Computed values

Within PBEsol on r2SCAN+rVV10 geometries, bulk non-polar orthorhombic (Pbcn) ZrO2 (remark: not checked against measurements; the Pbcn crystal isn't quite a minimum) is found to have a ΔE$_{tot}$ w.r.t. the bulk P21/c phase of 159.5 meV per cation. bulk polar orthorhombic (Pca21) HfO2 was studied in r2SCAN on r2SCAN+rVV10 geometries (remark: not checked against measurements), where its ΔE$_{tot}$ w.r.t. the bulk P21/c phase equals 61.7 meV per cation.